Relaxed structures from a DFT study of Mg on Al's site at the Al core of the 90° Shockley partial in AlAs (F-43m)

They can include metastable forms and reference structures, such as a clean host or a free molecule. Learned potentials proposed many of the starting structures, and made any amorphous part.

The defect in the dipole's cell (Al287As288Mg, charge -1), relaxed in r2SCAN:
576
Lattice="19.6482 -19.728 0.0167 22.0094 19.728 -0.0284 0 0 16.0645" pbc="T T T"
As 20.476 -16.854 0.013
As 15.691 -13.556 0.017
Al 18.016 -12.736 0.014
As 10.991 -10.278 0.023
As 17.982 -10.269 0.013
Al 20.305 -9.451 0.007
As 20.337 -6.986 0.01
As 27.231 -6.993 -0.001
Al 8.613 -6.155 0.021
Al 22.659 -6.158 0.002
Al 29.544 -6.205 0.012
Al 15.708 -6.148 0.004
As 36.286 -3.781 -0.005
As 8.529 -3.697 0.022
As 22.785 -3.694 -0.001
As 29.61 -3.746 -0.002
Al 3.836 -2.866 0.012
Al 18.196 -2.865 0.004
As 3.557 -0.407 0.013
Al 1.198 0.42 0.009
Al 7.914 0.431 0.036
As 35.497 2.831 0.021
As 21.189 2.881 -0.002
As 14.426 3.04 0.013
Al 23.528 3.713 -0.008
Al 37.818 3.705 -0.001
Al 9.883 3.809 0.007
Al 16.711 3.786 0.015
As 30.658 6.107 0.019
As 16.764 6.225 0.011
As 23.636 6.173 -0.001
Al 12.171 7.016 0
Al 19.064 7.024 0.005
Al 25.972 6.98 0.001
Al 32.997 6.956 0.002
As 12.162 9.445 -0.007
As 26.001 9.446 0
As 19.07 9.474 0.006
Al 14.466 10.241 0.021
Al 21.375 10.291 0
Al 28.331 10.263 0.005
As 14.436 12.678 0.049
As 21.331 12.749 -0.001
As 28.3 12.732 -0.006
Al 16.726 13.505 -0.004
Al 23.64 13.569 -0.006
As 23.534 16.029 -0.011
Al 18.895 16.836 -0.011
Al 30.655 3.619 0.054
Al 31.935 -3.016 0.171
Al 13.979 0.65 0.29
As 32.502 -0.612 0.66
Al 11.688 0.633 1.486
As 34.766 -0.605 1.79
As 12.273 -3.604 1.896
As 28.814 -0.471 1.884
Al 24.365 0.425 1.934
As 17.002 -16.842 2.027
Al 19.312 -16.018 2.02
As 19.186 -13.558 2.018
As 26.072 -13.516 1.993
Al 14.484 -12.77 2.026
Al 21.496 -12.739 2.011
As 14.478 -10.281 2.019
As 21.455 -10.278 2.013
As 28.338 -10.261 2.003
Al 30.654 -9.506 2.012
Al 9.832 -9.422 2.036
Al 16.812 -9.449 2.021
Al 23.761 -9.445 2.01
As 30.642 -7.081 2.009
As 16.849 -6.974 2.025
As 23.786 -6.989 2.009
As 9.844 -6.928 2.026
Al 19.188 -6.158 2.017
Al 26.096 -6.175 2.002
Al 12.193 -6.091 1.971
As 5.041 -3.68 2.032
As 19.316 -3.691 2.021
As 26.189 -3.716 1.99
Al 35.152 -3.035 2.02
Al 21.662 -2.857 2.003
Al 28.504 -2.928 1.994
Al 14.705 -2.822 2.002
As 21.998 -0.405 1.986
Al 4.664 0.419 2.049
Al 17.542 0.422 2.045
Al 39.354 0.431 1.99
As 4.243 2.865 2.002
As 17.777 2.882 2.02
As 24.695 2.875 1.988
As 10.992 2.955 1.974
Al 34.207 3.571 2.019
Al 20.083 3.718 2.018
Al 27.074 3.664 1.993
Al 6.493 3.769 1.97
Al 13.256 3.826 2
As 27.146 6.138 2.002
As 34.157 6.074 2.005
As 20.183 6.177 2.016
As 13.31 6.253 2.019
Al 29.494 6.948 2.033
Al 8.713 7.033 1.976
Al 15.619 7.014 2.022
Al 22.498 7.002 2.013
As 29.517 9.437 2.013
As 15.618 9.451 2.028
As 22.525 9.464 2.012
Al 17.914 10.276 2.019
Al 24.845 10.283 2.011
As 17.867 12.726 2.022
As 24.814 12.749 2.007
Al 20.159 13.558 2.009
Al 27.135 13.581 2.007
As 20.044 16.014 2.005
Al 22.332 16.852 1.992
As 22.037 19.31 1.966
Al 32.937 -6.304 2.099
Al 7.363 -2.807 2.058
As 15.267 -0.421 2.082
As 31.769 2.782 2.105
As 32.897 -3.88 2.206
As 7.046 -0.351 2.162
Al 31.068 0.402 2.345
As 11.831 -0.409 3.739
As 38.133 -0.418 3.935
Al 27.72 0.384 3.889
As 20.451 -16.855 4.033
Al 22.748 -16.026 4.028
As 15.685 -13.568 4.031
As 22.634 -13.569 4.023
Al 18.01 -12.744 4.026
Al 24.927 -12.736 4.017
As 10.997 -10.291 4.035
As 17.98 -10.276 4.026
As 24.884 -10.287 4.018
Al 20.301 -9.456 4.021
Al 27.184 -9.48 4.012
Al 13.319 -9.417 4.024
As 20.334 -6.992 4.021
As 27.179 -7.045 4.012
As 13.34 -6.924 4.01
Al 29.496 -6.323 4.014
Al 22.652 -6.16 4.015
Al 15.696 -6.127 4.036
Al 8.685 -6.032 4.033
As 29.49 -3.911 3.986
As 22.772 -3.7 4.01
As 8.719 -3.511 4.032
Al 3.79 -2.88 4.027
Al 25.096 -2.875 3.999
Al 11.194 -2.781 3.95
Al 18.182 -2.85 4.034
As 3.436 -0.429 3.994
As 25.39 -0.421 3.978
Al 1.113 0.416 4.008
Al 20.914 0.424 4.037
Al 35.744 0.406 3.958
As 28.221 2.821 4.017
As 14.341 2.872 3.983
As 21.215 2.878 4.02
As 35.465 2.856 4.013
As 7.576 3.023 3.996
Al 16.637 3.705 4.02
Al 23.553 3.703 4.01
Al 37.804 3.692 3.999
Al 9.866 3.812 3.984
As 9.865 6.249 3.973
As 16.729 6.162 4.027
As 23.657 6.169 4.013
Al 32.999 6.943 4.021
Al 12.162 7.035 4.018
Al 19.033 6.992 4.023
Al 25.993 6.983 4.015
As 19.051 9.449 4.027
As 12.153 9.464 4.016
As 26.028 9.459 4.013
Al 14.467 10.229 4.043
Al 21.357 10.277 4.02
Al 28.36 10.3 4.019
As 21.311 12.735 4.02
As 28.363 12.791 4.008
Al 16.712 13.527 4.038
Al 23.618 13.556 4.012
As 23.496 16.013 4.005
Al 18.868 16.856 4.002
As 15.798 -3.655 4.053
As 36.264 -3.75 4.069
As 18.564 -0.405 4.095
Al 14.113 0.402 4.071
Al 30.636 3.62 4.112
As 30.652 6.105 4.06
As 14.441 12.656 4.077
Al 31.714 -3.026 4.191
Al 8.068 0.627 4.23
As 31.215 -0.614 4.583
Al 10.369 0.622 5.387
As 28.9 -0.628 5.765
As 16.962 -16.853 6.044
Al 19.28 -16.032 6.041
As 19.169 -13.568 6.039
As 26.065 -13.524 6.037
Al 14.519 -12.729 6.044
Al 21.481 -12.75 6.035
As 14.494 -10.252 6.033
As 21.441 -10.288 6.033
As 28.334 -10.268 6.019
Al 23.747 -9.459 6.026
Al 30.645 -9.489 6.038
Al 9.833 -9.431 6.042
Al 16.826 -9.441 6.036
As 30.627 -7.063 6.043
As 16.862 -6.974 6.035
As 23.763 -7.005 6.025
As 9.844 -6.936 6.033
Al 19.198 -6.159 6.033
Al 26.074 -6.207 6.023
Al 12.184 -6.077 6.034
As 26.143 -3.757 6.012
As 5.006 -3.717 6.022
As 19.326 -3.698 6.034
As 12.245 -3.585 6.042
Al 28.466 -3.041 5.996
Al 21.67 -2.864 6.028
Al 7.314 -2.827 6.008
As 34.826 -0.452 6.016
As 6.742 -0.428 5.99
As 22.015 -0.416 6.044
Al 4.472 0.406 6.032
Al 24.355 0.423 6.025
Al 39.252 0.412 5.993
As 4.224 2.869 6.021
As 10.995 2.947 5.951
As 17.75 2.872 6.031
As 24.687 2.874 6.023
Al 13.277 3.747 5.991
Al 20.07 3.7 6.024
Al 27.059 3.667 6.023
Al 6.488 3.758 6.027
As 27.143 6.141 6.026
As 13.299 6.193 6.009
As 20.176 6.162 6.026
As 34.209 6.157 6.029
Al 8.711 7.024 5.986
Al 15.6 6.996 6.034
Al 22.494 6.986 6.02
As 22.52 9.448 6.022
As 29.515 9.44 6.031
Al 17.902 10.273 6.035
Al 24.84 10.265 6.019
As 17.855 12.725 6.048
As 24.8 12.727 6.013
Al 20.144 13.567 6.024
Al 27.119 13.554 6.009
As 20.019 16.026 6.021
Al 22.308 16.856 6.008
As 21.974 19.313 5.979
Al 32.925 -6.266 6.088
As 32.871 -3.843 6.15
Al 35.088 -2.91 6.065
Al 14.654 -2.798 6.078
Al 17.375 0.426 6.093
As 31.959 2.844 6.1
Al 34.286 3.686 6.057
Al 29.49 6.955 6.06
As 15.608 9.439 6.052
As 14.989 -0.35 6.218
Al 32.552 0.434 6.311
As 10.193 -0.412 7.672
Al 10.824 -2.792 7.942
Al 28.024 0.347 7.918
Al 9.866 3.794 7.933
As 20.448 -16.859 8.048
As 22.637 -13.573 8.042
Al 24.923 -12.716 8.038
As 17.978 -10.273 8.048
As 24.884 -10.272 8.036
Al 20.3 -9.454 8.044
Al 27.19 -9.478 8.032
Al 13.321 -9.43 8.046
As 20.334 -6.989 8.045
As 27.184 -7.041 8.033
As 13.355 -6.945 8.032
Al 29.486 -6.265 8.049
Al 8.61 -6.157 8.036
Al 22.654 -6.16 8.038
Al 15.708 -6.149 8.047
As 29.513 -3.849 8.038
As 8.521 -3.703 8.017
As 22.783 -3.699 8.036
Al 3.801 -2.88 8.035
Al 18.195 -2.869 8.049
Al 25.11 -2.856 8.023
As 25.562 -0.422 7.968
As 38.194 -0.416 8.035
Al 1.096 0.409 8.031
Al 7.882 0.377 7.958
Al 20.872 0.421 8.036
As 28.271 2.814 7.999
As 7.635 2.861 7.992
As 21.191 2.872 8.037
As 14.407 3.018 8.027
Al 23.535 3.701 8.029
Al 37.79 3.691 8.038
Al 16.693 3.77 8.038
As 9.856 6.23 7.986
As 16.756 6.21 8.041
As 23.639 6.162 8.032
Al 33 6.947 8.045
Al 12.161 7.01 8.008
Al 19.054 7.015 8.034
Al 25.977 6.966 8.033
As 12.155 9.442 8.018
As 26.002 9.433 8.03
As 19.063 9.465 8.038
Al 21.366 10.285 8.029
Al 28.331 10.253 8.039
As 21.316 12.742 8.026
As 28.298 12.721 8.023
Al 16.692 13.559 8.049
Al 23.623 13.558 8.02
As 23.504 16.015 8.009
Al 18.849 16.859 8.032
Al 22.747 -16.034 8.051
As 15.686 -13.565 8.055
Al 18.008 -12.741 8.052
As 10.993 -10.284 8.057
As 15.829 -3.686 8.052
As 36.227 -3.72 8.081
Al 31.766 -2.951 8.144
As 31.46 -0.585 8.128
As 3.424 -0.432 8.06
As 18.531 -0.421 8.069
Al 35.811 0.351 8.14
As 35.474 2.829 8.057
Al 30.672 3.576 8.099
As 30.668 6.079 8.058
Al 14.454 10.257 8.054
As 14.415 12.698 8.088
Al 13.957 0.626 8.296
Al 11.595 0.696 9.325
As 12.215 -3.539 9.936
As 10.984 3.002 9.938
As 26.081 -13.542 10.025
As 21.451 -10.284 10.049
As 28.345 -10.276 10.035
Al 23.756 -9.453 10.047
Al 30.659 -9.501 10.041
As 30.644 -7.077 10.039
As 23.776 -6.998 10.046
As 9.836 -6.927 10.049
Al 26.085 -6.187 10.04
Al 12.172 -6.051 10.007
As 5.002 -3.72 10.048
As 26.172 -3.733 10.034
Al 7.313 -2.853 10.023
Al 21.663 -2.862 10.041
Al 28.479 -2.926 10.031
Al 14.666 -2.833 10.043
As 28.823 -0.485 10.042
As 6.945 -0.444 10.004
As 21.998 -0.412 10.034
Al 4.624 0.4 10.034
Al 24.367 0.412 9.966
Al 39.347 0.419 10.024
As 4.269 2.859 10.028
As 24.7 2.865 10.025
Al 27.086 3.646 10.02
Al 6.543 3.735 10.009
Al 20.065 3.706 10.047
Al 13.25 3.85 9.994
As 27.15 6.125 10.034
As 34.163 6.069 10.047
As 20.173 6.165 10.043
As 13.307 6.272 10.036
Al 8.722 7.015 10.004
Al 15.616 7.024 10.044
Al 22.489 6.992 10.039
As 29.519 9.422 10.047
As 22.516 9.452 10.038
Al 17.91 10.285 10.044
Al 24.835 10.269 10.035
As 17.861 12.733 10.044
As 24.796 12.73 10.03
Al 20.153 13.563 10.035
Al 27.115 13.553 10.03
As 20.037 16.016 10.025
Al 22.324 16.848 10.019
As 22.03 19.305 10.022
As 16.992 -16.849 10.063
Al 19.299 -16.025 10.059
As 19.184 -13.563 10.055
Al 14.482 -12.771 10.063
Al 21.493 -12.745 10.051
As 14.478 -10.281 10.055
Al 16.812 -9.452 10.057
Al 9.83 -9.424 10.064
As 16.85 -6.978 10.063
Al 19.189 -6.163 10.055
Al 32.914 -6.199 10.111
As 19.318 -3.698 10.062
Al 35.105 -2.802 10.09
As 34.583 -0.428 10.089
Al 17.468 0.418 10.105
As 31.81 2.733 10.146
As 17.75 2.872 10.052
Al 34.224 3.556 10.075
Al 29.502 6.927 10.067
As 15.615 9.462 10.055
As 32.865 -3.759 10.174
As 15.152 -0.418 10.16
Al 31.242 0.3 10.321
As 11.378 -0.304 11.789
Al 35.917 0.38 11.913
Al 24.942 -12.745 12.044
As 24.891 -10.294 12.049
Al 27.192 -9.487 12.043
As 27.185 -7.053 12.045
As 13.33 -6.914 12.033
Al 29.501 -6.326 12.045
As 29.492 -3.917 12.019
As 22.772 -3.706 12.05
As 8.647 -3.548 12.044
Al 25.094 -2.882 12.037
Al 11.076 -2.788 11.998
As 3.502 -0.428 12.045
As 25.362 -0.428 12.028
As 38.272 -0.414 12.042
Al 1.167 0.416 12.042
Al 27.672 0.395 11.95
Mg 8.247 0.486 11.967
As 14.29 2.908 12.011
As 21.201 2.875 12.048
As 7.656 2.974 12.022
Al 16.619 3.705 12.047
Al 23.542 3.703 12.031
Al 37.812 3.702 12.04
Al 9.886 3.82 11.966
As 23.648 6.168 12.041
As 9.893 6.252 12.014
Al 19.028 6.987 12.048
Al 25.985 6.981 12.035
Al 12.18 7.058 12.044
As 19.052 9.443 12.047
As 12.162 9.483 12.049
As 26.019 9.456 12.04
Al 21.357 10.274 12.046
Al 28.352 10.289 12.045
As 21.315 12.732 12.042
As 28.345 12.775 12.035
Al 23.621 13.554 12.038
As 23.507 16.013 12.029
Al 18.892 16.86 12.038
As 20.473 -16.857 12.062
Al 22.775 -16.038 12.054
As 15.697 -13.56 12.064
As 22.648 -13.578 12.055
Al 18.017 -12.74 12.061
As 10.991 -10.29 12.068
As 17.985 -10.275 12.06
Al 20.305 -9.457 12.056
Al 13.312 -9.413 12.051
As 20.338 -6.995 12.057
Al 22.654 -6.163 12.051
Al 8.663 -6.057 12.056
Al 15.69 -6.13 12.069
As 15.784 -3.657 12.084
As 36.277 -3.73 12.053
Al 3.803 -2.885 12.054
Al 18.172 -2.857 12.066
As 18.53 -0.409 12.127
Al 20.887 0.424 12.063
Al 13.929 0.464 12.083
As 28.218 2.821 12.06
As 35.503 2.843 12.065
Al 30.652 3.569 12.135
As 30.659 6.071 12.096
As 16.718 6.162 12.053
Al 32.998 6.939 12.05
Al 14.469 10.266 12.061
As 14.437 12.701 12.076
Al 16.717 13.553 12.053
Al 31.715 -3.031 12.222
As 31.245 -0.621 12.743
As 28.926 -0.612 13.79
As 26.167 -3.753 14.048
Al 28.487 -3.024 14.014
As 34.908 -0.454 13.969
As 6.991 -0.408 14.049
Al 4.656 0.407 14.034
Al 24.316 0.44 14.038
Al 39.393 0.432 14.03
Al 11.021 0.659 13.982
As 4.278 2.864 14.043
As 24.675 2.886 14.05
As 11.008 3.047 14.029
Al 6.546 3.748 14.029
Al 27.041 3.697 14.033
As 13.309 6.238 14.05
Al 8.726 7.024 14.024
Al 22.49 6.99 14.049
Al 24.84 10.27 14.049
As 17.875 12.716 14.05
As 24.804 12.735 14.045
Al 27.124 13.56 14.041
As 20.057 16.017 14.045
Al 22.345 16.854 14.044
As 22.085 19.315 14.037
As 16.994 -16.844 14.08
Al 19.308 -16.024 14.071
As 19.185 -13.562 14.07
As 26.086 -13.53 14.064
Al 14.519 -12.73 14.068
Al 21.496 -12.746 14.063
As 14.493 -10.254 14.056
As 21.452 -10.284 14.065
As 28.349 -10.264 14.054
Al 23.757 -9.454 14.054
Al 30.656 -9.479 14.076
Al 9.828 -9.427 14.073
Al 16.826 -9.444 14.065
As 16.862 -6.979 14.062
As 23.777 -7 14.059
As 30.649 -7.049 14.075
As 9.832 -6.93 14.067
Al 32.952 -6.268 14.115
Al 19.198 -6.163 14.063
Al 26.089 -6.202 14.054
Al 12.174 -6.082 14.057
As 5.02 -3.708 14.058
As 19.324 -3.703 14.061
As 12.22 -3.58 14.052
Al 21.664 -2.866 14.057
Al 35.15 -2.916 14.06
Al 7.332 -2.833 14.07
Al 14.631 -2.798 14.1
As 21.994 -0.416 14.065
Al 17.322 0.438 14.103
As 17.732 2.878 14.058
Al 20.06 3.703 14.05
Al 34.31 3.68 14.075
Al 13.325 3.809 14.056
As 20.171 6.165 14.056
As 27.134 6.162 14.054
As 34.207 6.152 14.061
Al 15.617 7.017 14.064
Al 29.486 6.958 14.075
As 29.511 9.443 14.06
As 15.614 9.458 14.068
As 22.519 9.453 14.053
Al 17.916 10.27 14.057
Al 20.164 13.561 14.053
As 32.924 -3.837 14.168
As 14.885 -0.329 14.205
As 31.972 2.815 14.17
Al 32.661 0.43 14.434
As 10.219 -0.469 15.94
Al 27.928 0.413 15.895
As 13.36 -6.958 16.046
Al 10.861 -2.872 16.015
Al 25.113 -2.86 16.045
As 25.531 -0.413 15.974
As 38.299 -0.428 16.039
Al 20.867 0.431 16.049
Al 35.982 0.388 15.965
As 28.248 2.855 16.017
As 9.865 6.24 16.036
Al 22.773 -16.03 16.063
As 22.653 -13.566 16.069
Al 24.936 -12.699 16.057
As 24.905 -10.25 16.063
Al 13.323 -9.438 16.069
Al 27.213 -9.443 16.059
As 15.831 -3.683 16.061
As 18.534 -0.417 16.054
As 7.645 2.896 16.05
